DFT results

We ran HSE06 ΔSCF on r2SCAN+rVV10 geometries on a C atom (in C6H18N3Ti; bonded to 3 H and N; one of 6 alike) of reacted Ti(NMe2)4 (split into C6H18N3Ti (on O and Zn) and C2H6N (on Ga)) on bare amorphous InGaZnO4 substrate (adsorption density 0.86 nm⁻²) (remark: its lab check passed, but had no case like this; one small patch, and a learned potential made the glass; other products may be lower) and found that its binding energy Eb of the carbon 1s level with respect to the vacuum level of the surface without adsorbates (calibrated to one measured line) is 291.92 eV.

When a C atom (in C4F4; bonded to F and C, and to Ni and Al of the surface) of reacted hexafluorobutadiene (split into 2 × F (on Al) and C4F4 (on Al and Ni)) on NiAl(110) (clean surface) (adsorption density 1.08 nm⁻²) is calculated with PBEsol ΔSCF on r2SCAN+rVV10 geometries (remark: its lab check passed, but had no case like this; other products may be lower), the binding energy Eb of the carbon 1s level with respect to the Fermi energy after calibration to one experimental line is 285.66 eV.